Simulation summary

| Formula | Space group | System | expt. | Method | Strong-absorption edge at α = 10 × 10⁴ cm⁻¹ [eV] | R(589 nm) [%] | Index of refraction at 589 nm | Extinction coefficient k at 589 nm | Index of refraction at 193 nm | Extinction coefficient k at 193 nm |
|---|---|---|---|---|---|---|---|---|---|---|
| TlVF$_8$ | Amm2, No. 38 | - | - | DSH | 7.303 | 5.439 | 1.608 | 0.000 | 1.896 | 0.000 |
| InAl5As4P2 | P3m1 | at 6 GPa | - | PBEsol | 2.829 | 32.20 | 3.624 | 0.019 | 1.238 | 2.772 |
| Ag2CdSiS2Se2 | C2 | +1.6% biaxial strain in the (001) plane | - | TASK | 3.468 | 18.31 | 2.496 | 0.024 | 2.065 | 1.269 |
| PtN$_2$O$_2$ | R-3m, No. 166 | ε_[1-100] = -1.2%, uniaxial | - | HSE06+D3(BJ) | 3.939 | 14.33 | 2.218 | 0.000 | 1.677 | 1.615 |
| MgPb3S2SeTe | I4mm | +1.6% uniaxial strain along [110], other dimensions held | - | PBEsol | 1.429 | 49.51 | 4.840 | 2.059 | 1.219 | 1.929 |
| ordered Sn$_{0.25}$Ge$_{0.75}$Se$_{0.75}$Te$_{0.25}$ | Amm2, No. 38 | - | - | TASK | 1.088 | 60.08 | 5.504 | 3.584 | 0.945 | 1.862 |
| FrLiHgSe2 | I-4m2 | - | - | HSE06 | 2.864 | 19.97 | 2.583 | 0.271 | 2.235 | 1.653 |
| K$_3$Ag$_3$SbAs | R3m, No. 160 | - | - | SOGGA11 | 1.720 | 35.77 | 3.747 | 0.894 | 0.974 | 1.197 |
| H4Pb2CuO4Br2 | P4mm | - | - | GW (G0W0 from r²SCAN) | 6.200 | 9.075 | 1.862 | 0.000 | 2.299 | 0.240 |
| Al$_4$B$_2$N$_2$As$_3$P | P1, No. 1 | pressure: 15 GPa | - | TASK | 3.235 | 24.55 | 2.963 | 0.068 | 2.843 | 2.088 |
| Li$_5$AgO$_4$ | C2/m, No. 12 | - | - | r²SCANh | 3.151 | 14.14 | 2.205 | 0.000 | 1.681 | 0.506 |
| Zn2SeS | Pmc21 | - | - | HSE06 | 4.358 | 17.04 | 2.406 | 0.000 | 2.735 | 1.669 |
| epsilon-bismuth(III) oxide | - | +2% axial strain along [100] at fixed cross-section | unstrained Bi2O3 (monoclinic, P21/c): refractive index = 2.45 (at 589 nm, only one index listed) | r2SCAN | 3.558 | 17.30 | 2.424 | 0.000 | 2.129 | 1.492 |
| lanthanum fluoride sulfide | P4/nmm, No. 129 | - | refractive index = 2.06 (tetragonal, PbFCl type, least principal value, immersion) | HSE06 | 4.347 | 18.01 | 2.475 | 0.000 | 2.712 | 1.069 |
| Cu$_3$AgZn$_2$Si$_2$Te$_8$ | C2, No. 5 | under biaxial strain of +1% in the (010) plane, other dimensions fixed | - | ωB97X | 5.424 | 16.47 | 2.366 | 0.000 | 3.046 | 0.961 |
| Mg2SiO4 | C2/m | - | Mg2SiO4 (forsterite, Pnma): refractive index = 1.63 (at 589 nm, anisotropic crystal) | r2SCAN | 6.627 | 7.252 | 1.737 | 0.000 | 1.972 | 0.133 |
| HfO$_3$ | Cmcm, No. 63 | (010) plane strained biaxially by -0.5% | - | HSE06+D3(BJ) | 7.967 | 9.627 | 1.900 | 0.000 | 2.182 | 0.021 |
| ordered In$_{0.25}$Al$_{0.75}$Sb$_{0.625}$As$_{0.375}$ | P3m1, No. 156 | - | - | M06-SX | 2.767 | 31.45 | 3.549 | 0.126 | 1.153 | 2.542 |
| AgCuSO$_4$ | I-4, No. 82 | - | - | HSE06 | 5.253 | 8.032 | 1.791 | 0.000 | 1.951 | 0.124 |
| silicon disulfide | P-3m1, No. 164 | keeping the SiSe$_2$ lattice | - | r²SCAN+D3(BJ) | 3.666 | 22.51 | 2.806 | 0.004 | 2.597 | 2.167 |
| cubic Rb2InBiBr6 | Fm-3m | using the Rb2InBiI6 cell parameters | - | MGGAC | 2.952 | 12.07 | 2.064 | 0.001 | 0.902 | 0.456 |
| Sc4In3N7 | I4/mmm | - | - | SOGGA11-X | 4.530 | 18.80 | 2.531 | 0.000 | 3.378 | 1.363 |
| zinc-blende magnesium selenide | - | (001) plane strained biaxially by -3% | unstrained MgSe (rock salt, Fm-3m): refractive index = 2.44 (at 589 nm) | mBJ | 5.140 | 12.23 | 2.076 | 0.000 | 3.032 | 1.737 |
| Fr$_3$KBrCl$_3$ | Amm2, No. 38 | - | - | r2SCAN | 5.761 | 5.932 | 1.644 | 0.000 | 1.999 | 0.289 |